DFT (r2SCAN) predicts that intermetallic V2CuGa [Pmmm] has an a of 2.593 Å, a b-axis lattice constant of 3.980 Å, a lattice parameter c of 5.032 Å, a D_calc of 7.520 g/cm³ and an average nearest-neighbor distance of 2.496 Å.

DFT (PBEsol) predicts that MgTlO6I [P312] (at 8 gigapascals) has an atomic volume of 11.5 Å3/atom.

rVV10 gives BiSc3S2Te4 [R3m] (remark: without LO-TO splitting) a highest optical phonon frequency at Γ of 257 1/cm.

HSEsol gives intermetallic Nb2Co3Cu [R-3m] (remark: doubtful: the cells may be in different spin or electronic states, so their differences needn't come from the stated change) an atomic volume of 12.3 Å3/atom.